First-principles data

Within r2SCAN, Fr<sub>2</sub>MgFe(CN)<sub>6</sub> in Fm-3m is found to have an average Bader charge of Fr of 0.92 e, an average Bader charge of Mg of 1.78 e, an average Bader charge of Fe of 1.04 e, an average Bader charge of C of 0.82 e and an average Bader charge of N of -1.59 e.
ordered ZnGeAs<sub>0.5</sub>P<sub>1.5</sub> in C2 was studied in r2SCAN, where its average Bader charge of Zn equals 0.64 e, its average Bader charge of Ge equals 0.71 e, its average Bader charge of As equals -0.55 e and its average Bader charge of P equals -0.71 e.
Within r2SCAN, Y<sub>3</sub>GaAl<sub>2</sub> in P-3m1 is found to have an average Bader charge of Y of 1.37 e, an average Bader charge of Ga of -1.48 e and an average Bader charge of Al of -1.31 e.
Within r2SCAN+rVV10, PtRh<sub>3</sub>Se<sub>8</sub> in C2/m is found to have an average Bader charge of Pt of 0.14 e, an average Bader charge of Rh of 0.31 e and an average Bader charge of Se of -0.13 e.
RbAgSnBr<sub>4</sub> in P2<sub>1</sub>/m was studied in r2SCAN+rVV10, where its average Bader charge of Rb equals 0.85 e, its average Bader charge of Ag equals 0.44 e, its average Bader charge of Sn equals 1.19 e and its average Bader charge of Br equals -0.62 e.
BaAu<sub>10</sub>Al<sub>2</sub> in Fmmm was studied in r2SCAN, where its average Bader charge of Ba equals 1.40 e, its average Bader charge of Au equals -0.54 e and its average Bader charge of Al equals 2.01 e.
Ga4B6O15 in R3 was studied in r2SCAN, where its average Bader charge of Ga equals 2.07 e, its average Bader charge of B equals 2.43 e and its average Bader charge of O equals -1.53 e.
Within r2SCAN+rVV10, TiGeSe3 in Pnma is found to have an average Bader charge of Ti of 1.72 e, an average Bader charge of Ge of 0.72 e and an average Bader charge of Se of -0.82 e.
Ca<sub>3</sub>Cu<sub>2</sub>Zn<sub>2</sub>Si<sub>4</sub> in Immm was studied in r2SCAN, where its average Bader charge of Ca equals 1.40 e, its average Bader charge of Cu equals -0.60 e, its average Bader charge of Zn equals 0.06 e and its average Bader charge of Si equals -0.78 e.
Within r2SCAN, Rb<sub>5</sub>Li<sub>6</sub>B<sub>11</sub>O<sub>22</sub> in C2 is found to have an average Bader charge of Rb of 0.88 e, an average Bader charge of Li of 0.90 e, an average Bader charge of B of 2.41 e and an average Bader charge of O of -1.65 e.
MgPd<sub>4</sub>PtAs in P4/mmm was studied in r2SCAN, where its average Bader charge of Mg equals 1.64 e, its average Bader charge of Pd equals -0.24 e, its average Bader charge of Pt equals -0.88 e and its average Bader charge of As equals 0.20 e.
brannerite PuTi<sub>2</sub>O<sub>6</sub> was studied in r2SCAN+U, where its average Bader charge of Pu equals 2.57 e, its average Bader charge of Ti equals 2.39 e and its average Bader charge of O equals -1.23 e.
C5H8LiNO4 in No. 1 was studied in r2SCAN+rVV10, where its average Bader charge of Li equals 0.91 e, its average Bader charge of C equals 0.76 e, its average Bader charge of O equals -1.32 e, its average Bader charge of N equals -1.18 e and its average Bader charge of H equals 0.22 e.
Within r2SCAN, RhMnCaAs2 in I-4m2, tetragonal is found to have an average Bader charge of Ca of 1.44 e, an average Bader charge of Mn of 0.81 e, an average Bader charge of Rh of -0.54 e and an average Bader charge of As of -0.85 e.
SrCa3Co in P21/m was studied in r2SCAN, where its average Bader charge of Sr equals 0.43 e and its average Bader charge of Co equals -1.82 e.
Within r2SCAN, FeNiPt in Cm is found to have an average Bader charge of Fe of 0.66 e, an average Bader charge of Ni of 0.14 e and an average Bader charge of Pt of -0.81 e.
Within r2SCAN+rVV10, SbF<sub>3</sub> in Ama2 is found to have an average Bader charge of Sb of 2.28 e and an average Bader charge of F of -0.76 e.
YIrGa3 in P21/m was studied in r2SCAN, where its average Bader charge of Y equals 1.64 e, its average Bader charge of Ir equals -1.55 e and its average Bader charge of Ga equals -0.03 e.
Within r2SCAN+U, UCs2F6 in P-3m1, trigonal is found to have an average Bader charge of Cs of 0.93 e, an average Bader charge of U of 2.80 e and an average Bader charge of F of -0.78 e.
Within r2SCAN+rVV10, monoclinic GeP is found to have an average Bader charge of Ge of 0.50 e and an average Bader charge of P of -0.50 e.
MgCoF<sub>6</sub> in R-3 was studied in r2SCAN+U, where its average Bader charge of Mg equals 1.81 e, its average Bader charge of Co equals 2.05 e and its average Bader charge of F equals -0.64 e.
Ba<sub>8</sub>As<sub>5</sub>Br in I-4 was studied in r2SCAN+rVV10, where its average Bader charge of Ba equals 1.27 e, its average Bader charge of As equals -1.86 e and its average Bader charge of Br equals -0.87 e.
W<sub>5</sub>Mo<sub>4</sub> in C2/m was studied in r2SCAN, where its average Bader charge of W equals -0.07 e and its average Bader charge of Mo equals 0.09 e.
Within r2SCAN+rVV10, Cs<sub>2</sub>HgO<sub>2</sub> in I4/mmm is found to have an average Bader charge of Cs of 0.82 e, an average Bader charge of Hg of 0.65 e and an average Bader charge of O of -1.15 e.
Ba<sub>2</sub>La<sub>3</sub>Se<sub>6</sub> in C2/m was studied in r2SCAN+rVV10, where its average Bader charge of Ba equals 1.40 e, its average Bader charge of La equals 1.78 e and its average Bader charge of Se equals -1.36 e.
CaCoGa<sub>2</sub> in Cmcm was studied in r2SCAN, where its average Bader charge of Ca equals 1.36 e, its average Bader charge of Co equals -0.73 e and its average Bader charge of Ga equals -0.32 e.
Within r2SCAN, Ca<sub>3</sub>LaMg<sub>2</sub> in Pmc2<sub>1</sub> is found to have an average Bader charge of Ca of 1.11 e, an average Bader charge of La of 0.16 e and an average Bader charge of Mg of -1.74 e.
BaSrMnSe3 in Pnma was studied in r2SCAN+rVV10, where its average Bader charge of Ba equals 1.44 e, its average Bader charge of Sr equals 1.52 e, its average Bader charge of Mn equals 1.03 e and its average Bader charge of Se equals -1.33 e.
V<sub>6</sub>IrAl in Amm2 was studied in r2SCAN, where its average Bader charge of V equals 0.39 e, its average Bader charge of Ir equals -2.49 e and its average Bader charge of Al equals 0.17 e.
V2W4Al3C3 in C2/c was studied in r2SCAN, where its average Bader charge of V equals 1.09 e, its average Bader charge of W equals 0.16 e, its average Bader charge of Al equals 0.71 e and its average Bader charge of C equals -1.65 e.
Within r2SCAN+U, AcRhPuO<sub>6</sub> in P312 is found to have an average Bader charge of Rh of 1.48 e, an average Bader charge of Ac of 2.41 e, an average Bader charge of Pu of 2.59 e and an average Bader charge of O of -1.08 e.
Within r2SCAN+rVV10, C<sub>12</sub>H<sub>16</sub>Fe<sub>2</sub>N<sub>4</sub>O<sub>2</sub>S<sub>2</sub> in Cc is found to have an average Bader charge of N of -1.56 e, an average Bader charge of H of 0.07 e, an average Bader charge of Fe of 0.81 e, an average Bader charge of C of 0.55 e, an average Bader charge of O of -1.24 e and an average Bader charge of S of -0.33 e.